Task: estimate the DFT-HSE06 result for the Al vacancy (VAl) in alpha-aluminium oxide [R-3c, rhombohedral] (charge -1, spin 1, about C1 symmetry).
Answer: total spin population on the Al atoms -0.03 electrons and total spin population on the O atoms 2.03 electrons

Task: estimate the DD-PBE0 on HSE06 geometries result for the N vacancy (VN) in wurtzite aluminium nitride (charge 0, spin 1/2, about Cs symmetry).
Answer: total spin population on the Al atoms 0.72 electrons and total spin population on the N atoms 0.28 electrons